First-principles data

According to rev-vdW-DF2//r2SCAN+rVV10, the removal of one surface atom as CuCl2(g) on initially clean Cu(110) after adsorption of 8.4 Cl atoms per nm² (0.72 nm^2 surface supercell) (remark: not checked against measurements; an upper bound) has a ΔE_removal at the most favorable site found, with any ligands drawn from the surface of 3.07 eV.
At the ωB97X-D3(BJ) level, gaseous MoCp(allyl)(CO)2⁺ (doublet, cation of: (allyl)dicarbonyl(cyclopentadienyl)molybdenum) shows a shortest distance from the central molybdenum atom to a ligand carbon atom of 2.036 Å, a longest centre–ligand distance r_max(Mo–C) of 2.343 Å, a C–Mo–C interatomic angle of 89 deg, a ∠(C–Mo–Cp_cent) of 112 deg, a C-Mo-allyl angle of 106 degrees and a Cp-Mo-allyl angle of 125 degrees.
According to ωB97M-V/SMD//B3LYP-D4, hydrolysis of the Sc–O bond in the Sc2O3 cluster model Sc(OH)F(H2O)-OSc(OH)2(H2O) by H2O in aqueous solution (microsolvated by 3 additional waters, hydrolysis in pure water) (remark: this method missed its lab check; the metal has fewer neighbors than in many solids, so may react far more easily than its film; the metal may hold too few waters; ωB97M-V's barriers on metals are below measured ones; forms with a further bridge, which can be much lower, were left out) has a ΔG‡ at 25 °C (maximum rise in G from the reactants or any prior minimum) of 47.5 kJ/mol and a log10 of the reaction rate per bond in 1/s from the Eyring equation for pure water at 25 °C of 4.5.
According to ωB97M-V//r2SCAN+rVV10, the reaction O-H* + Zr(NMe2)4 → O-Zr(NMe2)3* + HNMe2 (with further changes of bonds; Zr(NMe2)4 = tetrakis(dimethylamido)zirconium) on non-crystalline SiO2 with 4.1 surface OH groups per square nanometer (simulation cell cross-section 1.45 nm²) (remark: not checked against measurements; one patch of a glass that a learned potential made; other bonds change too; the slab has a lower form) has an energy change of reaction from isolated reactants to adsorbed products of -3.36 eV, a reaction energy from the separated reactants to the separated products of -2.03 eV and a by-product desorption energy of 1.34 eV.
At the rev-vdW-DF2 level, SiCl3F adsorbed on Mo/Si-terminated tetragonal MoSi2(110) shows an adsorption-induced change in zero-point energy of -0.02 eV, a net charge of the adsorbed species by Bader analysis of -0.91 e, an adsorption-induced work function change at a coverage of one adsorbate per 1.25 nm² of 0.63 eV and a wavenumber of the stiffest harmonic adsorbate mode of 830 cm^-1.
According to r2SCAN+rVV10, MoO2Cl2 adsorbed on a full inhibitor layer of hexanethiol (bound by HexSH → C6H13S* + ½ H2; 5.6 per nm²), less one molecule per cell, on pristine (100) surface of TiN (simulation cell cross-section 1.78 nm²) has a nearest-neighbor distance from the molecule's Mo to inhibitor S of 2.43 Å, a nearest-neighbor distance from the molecule's O to surface Ti of 1.87 Å, a Δz of the precursor's Mo from the undisturbed layer's top heavy atom, positive above it of -6.8 Å and a sum of the Bader net atomic charges over the adsorbed molecule of -1.25 e.
At the r2SCAN-D4//ωB97X-D3(BJ) level, the gas-phase dissociative electron attachment e⁻ + HfCp2(OMe) → HfCp(OMe)⁻ + Cp (remark: not checked against measurements) shows a thermochemical threshold Eth(0 K) of 4.03 eV.
At the RPA@PBEsol//r2SCAN+rVV10 level, CO on Si(100)(2×1) with a single OH and a single H on each dimer, the OH groups aligned on one side of the row (adsorbed as the whole molecule, 0.85 per square nanometre) (remark: not checked against measurements; at best metastable, as a reacted form is lower in r2SCAN+rVV10) shows a ΔE_ads (negative means binding) of -0.13 eV.